Simulation summary

r2SCAN predicts that YbNiGe2 in Immm has a D(EF) of 0.62 per eV per atom. r2SCAN predicts that Sc5Sn3 in P63/mcm has a D(EF) of 0.62 per eV per atom. r2SCAN gives Ca3Rh7Zn2 in R-3m a D(EF) of 0.70 per eV per atom. r2SCAN gives SrAu5Ge2 in Immm a D(EF) of 0.28 per eV per atom.